Calculated properties

alpha-Al₂O₃, Cu–N complex (Cuᵢ–N_O), charge +3, spin 3/2, about C1 symmetry, nucleus: Cu with 5 O at 1.91 to 1.98 Å, 1 N at 1.93 Å and 1 Al at 2.28 Å, part of the defect, 1.93 Å from the atom with the most spin / PBEsol on HSE06 geometries (remark: transition-metal guests' couplings missed their lab check; much of the isotropic part may be the PAW potential's error; the orbital term is left out, and may be large) / A_iso(⁶³Cu): -108 MHz
wurtzite ZnO [P63mc], Cu on Zn's site next to Mg on Zn's site, charge +1, spin 1, about C1 symmetry, nucleus: Cu with 4 O at 1.89 to 1.90 Å, part of the defect and with the most spin / DD-PBE0 on HSE06 geometries (remark: transition-metal guests' couplings missed their lab check; much of the isotropic part may be the PAW potential's error; the orbital term is left out, and may be large) / A_iso(⁶³Cu): -274 MHz